{"formula": "NiCp2 adsorbed on Si(100)-(2×1), with one H on each dimer atom", "case": "coverage 0.85 per nm², reacted: 2 of its C on 1 Si, inserted into a surface bond, and in the adsorbate 2 Ni-C bonds opened, and in the surface 1 Si-Si bond opened", "xc": "rev-vdW-DF2//r²SCAN+rVV10", "remark": "not checked against measurements; other products may be lower", "reactive adsorption energy from the gas (negative if exothermic) [eV]": -1.09}
{"formula": "clean TiN(100) surface", "case": "reaction [C2H2N3]* + Ru(EtCp)2 → EtCp* + [C2H2N3]Ru(EtCp)* (Ru(EtCp)2 = bis(ethylcyclopentadienyl)ruthenium) at a full inhibitor layer of 1,2,4-triazole (bound by triazole → C2H2N3* + ½ H2; 5.6 per nm²), less one molecule per cell,, simulation cell cross-section 1.78 nm²", "xc": "r²SCAN+rVV10", "remark": "not checked against measurements; a lower path may exist; from a constrained structure, not a true saddle", "transition-state energy (relative to the separated reactants) [eV]": 4.71, "activation barrier (from the adsorbed state) [eV]": 5.63}